## IrCoSi4 (R-3m), at 1.5 GPa
r2SCAN results
V/N: 13.7 Å^3/atom

## wurtzite zinc sulfide (P6_3mc, #186)
PBEsol results
crystal density: 4.199 g/cm^3
average distance from each atom to its closest neighbor: 2.321 Å
lattice parameter along the a axis: 3.785 Å
c-axis length: 6.211 Å
average nearest-neighbor distance at the 4-coordinate Zn site: 2.322 Å
expt.: density 4.09 g/cm³ (wurtzite 2H, X-ray density), a = 3.811, c = 6.234 Å (wurtzite, 300 K)

## InAl5N3As3 (P3m1), at 2 GPa
PBE+D3(BJ) results
theoretical band gap E_g: 0.00 eV

## Hf3O8Sn (Amm2, #38), [001] axis strained uniaxially by -0.75%
PET-OMat-S (machine-learned potential) results
V/N: 11.4 Å^3/atom

## GeMg3Sb6Si2 (P31m, #157)
PBEsol results
V/N: 30.8 Å^3/atom

## CuO (P4/nmm), on the lattice of SnO
HSE06 results
theoretical band gap E_g: 0.00 eV

## B2 cobalt aluminide (Pm-3m, #221), under biaxial strain of +1% in the (110) plane
PET-MAD-S 1.6 (machine-learned potential) results
remark: without LO-TO splitting
ω_max(Γ): 354 1/cm

## Fe2Ni2Ru (I4mm, #107)
PBEsol results
crystal density: 9.710 g/cm^3
average distance from each atom to its closest neighbor: 2.490 Å
lattice parameter along the a axis: 2.532 Å
c-axis length: 17.62 Å
average nearest-neighbor distance at the 12-coordinate Ru site: 2.550 Å

## O6Pb2SbSc (Imm2, #44), under biaxial strain of -0.8% in the (100) plane
PBE results
distance from Sb to its farthest first-shell neighbor: 2.026 Å
ε_zz (z normal to the (100) plane): 0.491 %

## NaNiSiO4 (P212121)
r2SCAN results
theoretical band gap on the k-point mesh, which may exceed the true gap (0 if below 0.1 eV): 1.44 eV

## AlNa3P2 (C2/c, #15)
LDA results
conduction-band effective mass: 0.20 m_e

## Ba3HfZr2O9 (Cmmm), -1.5% biaxial strain in the (001) plane
PET-OMAD-S (machine-learned potential) results
V/N: 14.2 Å^3/atom

## GeO4Zn3 (R3m, #160)
rev-vdW-DF2 results
theoretical direct band gap: 0.641 eV

## BN2Sb (R3m, #160), under biaxial strain of -0.8% in the (0001) plane
PBEsol results
DOS within ~0.2 eV of E_F: 0.224 states/eV per atom
mean magnitude of the group velocity on the Fermi surface: 5.047 10⁵ m/s
E_strain: 2.203 meV/atom
mean in-plane stress (negative in compression): -4.283 GPa

## Au2BaSe2 (I4/mmm, #139)
PBEsol results
crystal density: 9.796 g/cm^3
average distance from each atom to its closest neighbor: 2.874 Å
lattice parameter along the a axis: 4.152 Å
c-axis length: 13.55 Å
average nearest-neighbor distance at the 4-coordinate Au site: 2.760 Å

## ordered Ga0.5Al0.5As (Cm, #8), [100] axis strained uniaxially by -0.8%
TPSS results
remark: doubtful
conduction-band effective mass: 0.09 m_e